{"compound": "Ni4GeSi3", "space_group": "P21/m", "system": "neutral Ni vacancy, site 2e at 0.01 0.25 0.59, Ni-rich", "method": "r2SCAN meta-GGA", "defect formation energy [eV]": 1.80}
{"compound": "orthorhombic RuCo", "space_group": "Pmma, orthorhombic", "system": "neutral Co monovacancy (V_Co), Co-rich regime", "method": "r2SCAN meta-GGA", "defect formation energy [eV]": 1.76}
{"compound": "trigonal Sc₂C", "space_group": "P3̄m1, trigonal", "system": "neutral Sc monovacancy (V_Sc), Sc-rich regime", "method": "r2SCAN meta-GGA", "defect formation energy [eV]": 3.91}
{"compound": "tetragonal Al₄CuNi₁₅", "space_group": "P4/mmm, tetragonal", "system": "neutral Cu monovacancy (V_Cu), Cu-rich regime", "method": "r2SCAN meta-GGA", "defect formation energy [eV]": 1.55}
{"compound": "YFe4Si2", "space_group": "Pnnm", "system": "neutral Si vacancy, Si-rich", "method": "r2SCAN meta-GGA", "defect formation energy [eV]": 3.11}
{"compound": "cubic perovskite UKO₃", "system": "neutral K monovacancy (V_K), K-rich regime", "method": "r2SCAN+U", "defect formation energy [eV]": 3.25}
{"compound": "skutterudite CoSb₃", "system": "neutral Sb monovacancy (V_Sb), Sb-rich regime", "method": "r2SCAN meta-GGA", "defect formation energy [eV]": 2.93}
{"compound": "2H-CuGaO2", "space_group": "P63/mmc", "system": "neutral O vacancy, O-rich", "method": "r2SCAN meta-GGA", "defect formation energy [eV]": 5.01}
{"compound": "YRhB4", "space_group": "Pbam", "system": "neutral Rh vacancy, Rh-rich", "method": "r2SCAN meta-GGA", "defect formation energy [eV]": 2.27}
{"compound": "monoclinic Sn₂Zn₂As₃P", "space_group": "C2, monoclinic", "system": "neutral P monovacancy (V_P), P-rich regime", "method": "r2SCAN+rVV10", "defect formation energy [eV]": 2.07}
{"compound": "orthorhombic HfSc₄N₅", "space_group": "Immm, orthorhombic", "system": "neutral Hf monovacancy (V_Hf), Hf-rich regime", "method": "r2SCAN meta-GGA", "defect formation energy [eV]": 4.90}
{"compound": "L12 Al₃Sc", "system": "neutral Sc monovacancy (V_Sc), Sc-rich regime", "method": "r2SCAN meta-GGA", "defect formation energy [eV]": 2.47}
{"compound": "trigonal MnLa₆Ge₂S₁₄", "space_group": "P3, trigonal", "system": "neutral Mn monovacancy (V_Mn), Mn-rich regime", "method": "r2SCAN meta-GGA", "defect formation energy [eV]": 2.97}
{"compound": "tetragonal Hf₂ON₂", "space_group": "I4/mmm, tetragonal", "system": "neutral N monovacancy (V_N), N-rich regime", "method": "r2SCAN meta-GGA", "defect formation energy [eV]": 4.50}
{"compound": "hexagonal Ni₂Ge", "space_group": "P6₃/mmc, hexagonal", "system": "neutral Ge monovacancy (V_Ge), Ge-rich regime", "method": "r2SCAN meta-GGA", "remark": "Another defect let the crystal relax to a form that is 8 meV per atom lower, so the crystal may be unstable, though in a metal so small a gain may come from the sampling of k-points", "defect formation energy [eV]": 0.41}
{"compound": "romarchite (SnO)", "system": "neutral O monovacancy (V_O), O-rich regime", "method": "r2SCAN+rVV10", "defect formation energy [eV]": 4.30}
{"compound": "cubic InAg₂Y", "space_group": "Fm3̄m, cubic", "system": "neutral Ag monovacancy (V_Ag), Ag-rich regime", "method": "r2SCAN meta-GGA", "defect formation energy [eV]": 0.44}
{"compound": "GeAsSe", "space_group": "Pnna", "system": "neutral Se vacancy, Se-rich", "method": "r2SCAN+rVV10", "defect formation energy [eV]": 1.66}
{"compound": "tetragonal Fe₄MnB₂P", "space_group": "I4/mcm, tetragonal", "system": "neutral B monovacancy (V_B), B-rich regime", "method": "r2SCAN meta-GGA", "defect formation energy [eV]": 1.25}
{"compound": "monoclinic CoLaC₂", "space_group": "Cc, monoclinic", "system": "neutral Co monovacancy (V_Co), Co-rich regime", "method": "r2SCAN meta-GGA", "defect formation energy [eV]": 0.99}
{"compound": "VS", "space_group": "Cmcm", "system": "neutral S vacancy, S-rich", "method": "r2SCAN meta-GGA", "defect formation energy [eV]": 4.43}
{"compound": "hexagonal MnY₄OSe₆", "space_group": "P6₃mc, hexagonal", "system": "neutral Se monovacancy (V_Se), Wyckoff position 6c at (0.13, 0.87, 0.06), Se-rich limit", "method": "r2SCAN meta-GGA", "defect formation energy [eV]": 3.72}
{"compound": "tetragonal TaTiN₂", "space_group": "P4/mmm, tetragonal", "system": "neutral Ti monovacancy (V_Ti), Ti-rich regime", "method": "r2SCAN meta-GGA", "remark": "Another defect let the crystal relax to a form that is 3 meV per atom lower, so the crystal may be unstable, though in a metal so small a gain may come from the sampling of k-points", "defect formation energy [eV]": 1.27}
{"compound": "tetragonal In₂Zr", "space_group": "I4₁/amd, tetragonal", "system": "neutral Zr monovacancy (V_Zr), Zr-rich regime", "method": "r2SCAN meta-GGA", "defect formation energy [eV]": 1.51}
{"compound": "cementite-type Co₃C", "system": "neutral Co monovacancy (V_Co), under cobalt-rich conditions, 8d position at fractional coordinates 0.18, 0.07, 0.67", "method": "r2SCAN meta-GGA", "defect formation energy [eV]": 1.02}
{"compound": "skutterudite Pt₄BaGe₁₂", "system": "neutral Ge monovacancy (V_Ge), Ge-rich regime", "method": "r2SCAN meta-GGA", "defect formation energy [eV]": 1.42}
{"compound": "Zn2SeS", "space_group": "P-4m2", "system": "neutral Se vacancy, Se-rich", "method": "r2SCAN meta-GGA", "defect formation energy [eV]": 3.83}
{"compound": "tetragonal Zn₃Y₂Ba", "space_group": "P4/mmm, tetragonal", "system": "neutral Ba monovacancy (V_Ba), Ba-rich regime", "method": "r2SCAN meta-GGA", "defect formation energy [eV]": 1.34}
{"compound": "hexagonal Cu₂MgLa", "space_group": "P6₃/mmc, hexagonal", "system": "neutral Cu monovacancy (V_Cu), Cu-rich regime", "method": "r2SCAN meta-GGA", "defect formation energy [eV]": 0.48}
{"compound": "triclinic RbSbS₂", "space_group": "P1̄, triclinic", "system": "neutral S monovacancy (V_S), Wyckoff position 2i (0.29, 0.38, 0.62), S-rich limit", "method": "r2SCAN+rVV10", "defect formation energy [eV]": 1.55}
{"compound": "orthorhombic Al₂Fe₃Si₄", "space_group": "Cmcm, orthorhombic", "system": "neutral Al monovacancy (V_Al), Al-rich regime", "method": "r2SCAN meta-GGA", "defect formation energy [eV]": 1.21}
{"compound": "monoclinic BiGa₂AlB₄O₁₂", "space_group": "C2, monoclinic", "system": "neutral Ga monovacancy (V_Ga), Ga-rich regime", "method": "r2SCAN meta-GGA", "defect formation energy [eV]": 10.11}